formula & symmetry & case & theory & remark & result \\
\hline
TiNbCN & No. 109 & (110) face, 4.6 Å film & PBEsol & - & DOS within ~0.2 eV of E$_F$ 0.496 states/eV per atom \\
CaRhBi & No. 62 & (100) face, 10.9 Å film & PBEsol & - & DOS within ~0.2 eV of E$_F$ 0.491 states/eV per atom \\
CaMg$_2$Cu$_4$ & - & (100)-oriented film, about 13 Å thick (on the ordered crystal's own axes), with Co for the outermost Cu & HSE06 & - & DOS within ~0.2 eV of E$_F$ 0.382 states/eV per atom; electron spin polarization in an energy window around E$_F$ -5.64 %; largest on-site spin moment 1.965 Bohr magnetons \\
VMoFe$_2$ & No. 123 & - & r2SCAN & - & DOS within ~0.2 eV of E$_F$ 0.480 states/eV per atom; mean Fermi velocity ⟨v$_F$⟩ 4.013 10⁵ m/s; G$_H$ 123.4 GPa; isotropic Young's modulus in the Voigt–Reuss–Hill (VRH) scheme 321.5 GPa; elastic constant C$_{11}$ 504.9 GPa; elastic constant C$_{12}$ 147.1 GPa \\
ScIrGa & Pnma & (100) surface, 9.5 Å film & HISS & - & DOS within ~0.2 eV of E$_F$ 0.517 states/eV per atom \\
NpAu2Si2 & I4/mmm & - & HSE06 & - & DOS within ~0.2 eV of E$_F$ 0.583 states/eV per atom; electron spin polarization in an energy window around E$_F$ 70.44 %; largest on-site spin moment 3.705 Bohr magnetons \\
BaPd$_2$Ga & No. 194 & (10$\bar{1}$0) face, 7.6 Å film & HISS & doubtful & DOS within ~0.2 eV of E$_F$ 0.513 states/eV per atom \\
GdP & - & (001) film, about 8 Å thick, with Y for the outermost Gd & PBEsol & - & DOS within ~0.2 eV of E$_F$ 0.089 states/eV per atom; electron spin polarization in an energy window around E$_F$ 23.39 %; largest on-site spin moment 6.796 Bohr magnetons \\
Au$_7$CuAl$_2$ & No. 139 & (100) face, 6.2 Å film & r2SCAN & doubtful & DOS within ~0.2 eV of E$_F$ 0.321 states/eV per atom \\
YbPb & No. 123 & (101) face, 13.8 Å film & r2SCAN & doubtful & DOS within ~0.2 eV of E$_F$ 1.432 states/eV per atom \\
Ti$_3$Fe$_2$Pd & No. 123 & (110) face, 10.1 Å film & TM & - & DOS within ~0.2 eV of E$_F$ 0.762 states/eV per atom \\
Ba$_8$Ca & No. 139 & (001) face, 9.4 Å film & r2SCAN & - & DOS within ~0.2 eV of E$_F$ 1.530 states/eV per atom \\